DD-PBE0 on HSE06 geometries run on alpha-Al2O3 (R-3c), F on O's site next to a vacancy of Al, charge 0, spin 1, about C1 symmetry, nucleus: Al with 6 O at 1.85 to 1.99 Å, 1.86 Å from the atom with the most spin (remark: the isotropic part lacks core polarization) finished: isotropic ²⁷Al hyperfine coupling a = -10.2 MHz, axial ²⁷Al hyperfine coupling b (A∥ = a + 2b) = 0.71 MHz
DFT-HSE06 run on w-AlN, magnesium-for-aluminum substitution, charge 0, spin 1/2, about C3v symmetry, nucleus: Al with 4 N at 1.89 to 1.90 Å, 2.87 Å from the atom with the most spin (remark: rough, as it's sensitive to the k-mesh; the isotropic part lacks core polarization) finished: isotropic ²⁷Al hyperfine coupling a = 8.04 MHz, axial ²⁷Al hyperfine coupling b (A∥ = a + 2b) = 0.43 MHz